Within r²SCAN, the Al 2p core level of α-Al2O3 (space group R-3c) (reference: aluminium, in space group 225) is found to have a binding energy relative to the valence band maximum of 71.88 eV, a chemical shift of the core level of -0.82 eV, an initial-state contribution to the core-level shift of -3.31 eV and a screening contribution to ΔE_B of 2.49 eV.

Electrons in the conduction band of strontium cerium oxide (space group Pnma) was studied in r2SCAN+SOC (remark: The electrons are so heavy that they may hop rather than move in bands, which the calculation assumes), where its maximum power factor divided by relaxation time at 300 K equals 1.3 ×10¹⁰ W/(m K² s), its maximum power factor divided by relaxation time at 600 K equals 1.6 ×10¹⁰ W/(m K² s) and its maximum power factor divided by relaxation time at 900 K equals 2.4 ×10¹⁰ W/(m K² s).

wurtzite boron monophosphide (for T = 300 K) was studied in r²SCAN, where its intragrain lattice thermal conductivity along a for a grain size of 100 nm equals 98 W/mK, its lattice thermal conductivity along the b axis within a single 100 nm grain equals 98 W/mK and its c-axis lattice thermal conductivity of a single 100 nm grain equals 82 W/mK.

Within r2SCAN+rVV10, CrHf3Se8 (space group R-3m) (for T = 600 K) (remark: metallic, and in good metals electrons carry most of the heat; the lattice part leaves out scattering by electrons, so may be too high) is found to have an intragrain lattice thermal conductivity along a for a grain size of 100 nm of 2.4 W/mK, a lattice thermal conductivity along the b axis within a single 100 nm grain of 2.4 W/mK and a c-axis lattice thermal conductivity of a single 100 nm grain of 0.51 W/mK.

Ca2CrN3 (space group P-1) was studied in r²SCAN, where its per-axis rms displacement of Ca atoms from equilibrium at 298 K equals 0.084 Å, its per-axis rms displacement of Cr atoms from equilibrium at 298 K equals 0.062 Å and its per-axis rms displacement of N atoms from equilibrium at 298 K equals 0.088 Å.

Within r2SCAN+SOC, p-type carriers in Ruddlesden–Popper NaLaTiO4 (remark: The holes are so heavy that they may hop rather than move in bands, which the calculation assumes) is found to have a thermoelectric power at 900 K and a carrier density of 1e+18 cm⁻³ of 890 μV/K, a thermoelectric power at 900 K and a carrier density of 1e+19 cm⁻³ of 692 μV/K, a thermoelectric power at 900 K and a carrier density of 1e+20 cm⁻³ of 494 μV/K and a thermoelectric power at 900 K and a carrier density of 1e+21 cm⁻³ of 295 μV/K.

Within r2SCAN+U and HSE06, BaCo2Si2O7 (space group C2/c) is found to have a high-frequency dielectric constant of 3.03, an ε_ion of 6.24, a refractive index of 1.74, a Δn of 0.027, a R (below E_g) of 0.073 and an α_e of 15.4 Å³ per formula unit.

P-type carriers in barium trisulfide (space group P-42_1m) was studied in HSE06+SOC, where its largest ratio of power factor to scattering time at 300 K with a thermopower of at least 100 μV/K in magnitude equals 11 ×10¹⁰ W/(m K² s).